Computed values

hydroxylated m-ZrO2(-111) (4.5 bridging OH nm⁻²), reaction O-H* + HfCp(NMe2)3 → O-Hf(C5H5)(NMe2)2* + HNMe2 (first ligand exchange), 1.33 nm² cell; r²SCAN+rVV10 (remark: not checked against measurements); net energy change from isolated reactants to isolated products -2.11 eV; overall reaction energy at the most favourable site found (isolated reactants → isolated products) -2.17 eV; ΔE (separated reactants → adsorbed products, before desorption) -2.45 eV; desorption energy E_des of the gaseous product 0.33 eV
5-coordinated surface site of ScF3 (100), ligand transfer F* + HI → I* + HF, which hands I to a top Sc atom (originally bonded to 5 F), 1.62 nm² cell; RPBE//r²SCAN+rVV10 (remark: not checked against measurements); energy of reaction between the separated reactants and the separated products 0.36 eV; reaction energy before product desorption, relative to the separated reactants 0.52 eV; desorption energy (E_des) of the gas-phase product -0.16 eV
CH2C(O)CHCC(a) → CHC(O)CHCC(a) + H(a) on RuAl(110)-Al/Ru; optB88-vdW//rev-vdW-DF2 (remark: not checked against measurements); ΔEr (each adsorbed species calculated separately) 0.20 eV
SiICH2CHCH2(a) → SiCH2CHCH2(a) + I(a) on CoSi2(110)-Co/Si; RPBE//rev-vdW-DF2 (remark: not checked against measurements; the surface itself rearranges); ΔEr (each adsorbed species calculated separately) -0.16 eV
SiHF2(ads) → SiF2(ads) + H(ads) on Si-terminated Mo5Si3(110); r²SCAN+rVV10//rev-vdW-DF2 (remark: not checked against measurements); ΔEr (each adsorbed species calculated separately) -0.02 eV
α-cristobalite SiO2(101) with 4.9 single silanols per nm², reaction O-H* + Co(acac)3 → O-Co(acac)2* + Hacac (first ligand exchange), 1.63 nm² cell; HSE06-D3(BJ)//r²SCAN+rVV10 (remark: not checked against measurements; a structure isn't fully relaxed); reaction energy from separated reactants to separated products, best site found -0.18 eV
the reaction CF2CCHCCF* → CCCHCCF2* + F* on Al/Cu-terminated θ-CuAl2(101); r²SCAN+rVV10//rev-vdW-DF2 (remark: not checked against measurements); ΔEr (each adsorbed species calculated separately) -1.98 eV
amorphous phase of Ta2O5, reaction Ta-O + HBr → Ta-Br + H-O of one molecule with one Ta-O bond, at one 1.9 Å bond picked for a low transition state and for a low product, with the attacked Ta bonded to 5 O, and the leaving O to 2 Ta at an angle of 147° to the bond; r²SCAN+rVV10 (remark: this method missed its lab check on reaction energies; a learned potential made the glass; other bonds change too; the search is unsure in glasses with a metal; the attacked bond doesn't fully break); reaction energy relative to the gas-phase molecule and the pristine glass (negative = exothermic) -0.42 eV
bare rutile SnO2(110), etch step *SnBr2 + HBr(g) → *SnBr2-Br + H (on 1 O) (HBr splitting its H-Br bond; once the site has reacted with 2 HBr), 1.29 nm² cell; rev-vdW-DF2//r²SCAN+rVV10 (remark: not checked against measurements; a surface atom is also pulled from its site; other bonds change too; sensitive to the slab's thickness; the product isn't quite the equation's); ΔE (separated reactants → product) -2.39 eV
reaction Al(CH3O)(CH3)* → Al(CH3O)* + CH3* on Al-terminated D0₂₃-ZrAl3(110); optB88-vdW//rev-vdW-DF2 (remark: this method puts whole depositions too far uphill); ΔEr (each adsorbed species calculated separately) 0.78 eV
organosilicate glass (SiCOH) with one methyl group to three Si (modelled as Si30C10O55H30), reaction Si-CH3 + CH3OH → Si-OCH3 + CH4 of one molecule with one Si-CH3 bond, lowest found in a search over such bonds; rev-vdW-DF2 on r²SCAN+rVV10 geometries (remark: the same calculation in r2SCAN+rVV10 missed its lab check on reaction energies; the glass is a bond-switching model); reaction energy E_rxn (w.r.t. the isolated molecule and bare glass, by-product outgassed, negative if downhill) -1.30 eV
the reaction CH2CHCH2* → CH2CHCH* + H* on Al-terminated Ni2Al3(10-11); rev-vdW-DF2 (remark: not checked against measurements); ΔEr (each adsorbed species calculated separately) 0.15 eV